Simulation summary

[HISS] hexagonal GaN, vacancy-P pair (Vac(Ga)–P(N)), net spin 0 μB at charge -1 and 1 μB at charge -2 (remark: the same atoms are lower as another defect; a lower electronic state was found; such values missed their lab check): vertical photoionization energy (electron release from charge -2) = 2.44 eV, vertical emission energy if radiative (hole capture at charge -2) = 1.61 eV